{"compound": "La₃Ga₅NbO₁₄", "space_group": "C2", "method": "r2SCAN meta-GGA", "Nb atomic magnetic moment μ(Nb) [μ_B]": 0.43}
{"compound": "orthorhombic YNiO₃ perovskite", "method": "r2SCAN+U", "Ni atomic magnetic moment μ(Ni) [μ_B]": 1.15, "observed": "YNiO3 (monoclinic perovskite, P21/c): ordered moment = 0.7 μB (for Ni, Ni4+ site of charge-disproportionated structure)"}
{"compound": "NaEuCu₂F₈", "space_group": "I422", "method": "r2SCAN meta-GGA", "Eu atomic magnetic moment μ(Eu) [μ_B]": 5.95, "Cu atomic magnetic moment μ(Cu) [μ_B]": 0.75, "F atomic magnetic moment μ(F) [μ_B]": 0.05}
{"compound": "C15 YCo₂", "method": "r2SCAN meta-GGA", "Y atomic magnetic moment μ(Y) [μ_B]": -0.33, "Co atomic magnetic moment μ(Co) [μ_B]": 1.47}